First-principles data

gas-phase dissociative ionization e⁻ + IrCp(C2Me2)(CO) → Ir(C2Me2)(CO)⁺ + Cp + 2 e⁻, C2Me2: 2-butyne
functional: B2GP-PLYP-D3(BJ)//ωB97X-D3(BJ)
remark: not checked against measurements
thermodynamic threshold (T = 0 K): 11.01 eV

electron-impact ion-pair formation from gas-phase IrCl(CO) producing IrCl⁻ and CO⁺
functional: r2SCAN-D4//ωB97X-D3(BJ)
remark: not checked against measurements; a ground state's spin is unsure
thermodynamic threshold (T = 0 K): 14.84 eV

gas-phase dissociative electron attachment e⁻ + AlPhCl2 → AlCl2 + Ph⁻
functional: B2GP-PLYP-D3(BJ)//ωB97X-D3(BJ)
remark: not checked against measurements
thermodynamic threshold (T = 0 K): 3.01 eV

gas-phase dissociative ionization e⁻ + SH(NMe2) → S(NMe2) + H⁺ + 2 e⁻
functional: B2GP-PLYP-D3(BJ)//ωB97X-D3(BJ)
remark: not checked against measurements
thermodynamic threshold (T = 0 K): 16.38 eV

the gas-phase dissociative electron attachment e⁻ + HfCl3(NH3) → HfCl3⁻ + NH3
functional: B2GP-PLYP-D3(BJ)//ωB97X-D3(BJ)
remark: not checked against measurements
thermodynamic threshold (T = 0 K): -0.31 eV

gas-phase negative ion formation via e⁻ + CHBrI → CBrI + H⁻
functional: r2SCAN-D4//ωB97X-D3(BJ)
remark: not checked against measurements
thermodynamic threshold (T = 0 K): 3.17 eV

gas-phase negative ion formation via e⁻ + RhBr(CO)₃ → Rh(CO)₃ + Br⁻
functional: B2GP-PLYP-D3(BJ)//ωB97X-D3(BJ)
remark: not checked against measurements
thermodynamic threshold (T = 0 K): -0.05 eV

gas-phase dissociative ionization e⁻ + SMe → CH3 + S⁺ + 2 e⁻, parent molecule: methanethiyl radical
functional: CCSD(T)//ωB97X-D3(BJ)
remark: not checked against measurements
thermodynamic threshold (T = 0 K): 13.27 eV